{"compound": "4H-carborundum", "system": "zinc interstitial migration, path: the lowest for long-range travel within one plane, charge +2", "method": "DFT (PBEsol)", "remark": "not checked against measurements", "lowest principal value of the saddle's elastic dipole less the ground state's orientation average (positive if it expands the crystal) [eV]": -5.8, "middle principal value of the saddle's elastic dipole less the ground state's orientation average (positive if it expands the crystal) [eV]": -1.5, "highest principal value of the saddle's elastic dipole less the ground state's orientation average (positive if it expands the crystal) [eV]": 11.7}